Calculated properties

1. Cu at the [-111] Σ13 (431) symmetric tilt grain boundary in bcc Mo, lowest-energy interstitial site, one solute atom per 1.01 nm²: r2SCAN (remark: this method missed its lab check) segregation energy from a substitutional site in bulk Mo (negative if bound) 0.14 eV